Simulation summary

When the Mo2KO5 (001) surface [Pnma] is calculated with r²SCAN, the surface energy is 0.20 J/m². When Ni4Co [I4/m] is calculated with r²SCAN, the bulk modulus is 219 GPa. When Ti3AlGeSi4 [I41/amd] is calculated with r²SCAN, the volume is 14.7 Å³ per atom. When a neutral N-site vacancy (V_N) in ZrSc4MgN6 [C2/m] is calculated with r²SCAN, the change of the net moment by a vacancy is 0.00 μB. When the Nb2Ca4O9 (101) surface [P21/c] is calculated with r²SCAN, the surface energy is 0.97 J/m². We ran r²SCANh on BiSbO3 [P21/c] and found that its calculated least direct gap is 3.70 eV, its calculated band gap with spin-orbit coupling is 3.27 eV, its density is 7.46 g/cm³ and its energy above competing phases is 58 meV/atom. When the InSc2N (10-10) surface [P63/mmc] is calculated with r²SCAN, the work function is 3.49 eV. When the (001) surface of CrNbO4 [Pbcn] is calculated with r²SCAN, the adsorption energy of whole H2 in r2SCAN is -0.24 eV.